Simulation summary

PdInCl7 (C2/m) by HSE06 → calculated band gap 1.42 eV